- Si0.5Ge0.5(100)-(2×1), with one H on each dimer atom versus amorphous SiO2 with 4.1 OH per nm², initial uptake of Mo(CO)6 with no inhibitor, precursor at 10 Pa: transition-state theory on rev-vdW-DF2//r2SCAN+rVV10 (no better than guessing on published processes) (remark: this method missed its lab check on sticking probabilities; first steps on ideal surfaces, not a film's selectivity; one patch of a glass that a learned potential made; the slab has a lower form; this approach missed its lab check on selectivity) log10 of the uptake rate on H-terminated SiGe over that on SiO2 (150 °C) -4.3, log10 of the uptake rate on H-terminated SiGe over that on SiO2 (250 °C) -3.2, log10 of the uptake rate on H-terminated SiGe over that on SiO2 (350 °C) -2.5